Computed values

According to DFT-r2SCAN, trigonal MgLaNi2Si2 (P-3m1, #164) has a ρλ along the c-axis of 18.15 10⁻¹⁶ Ω m².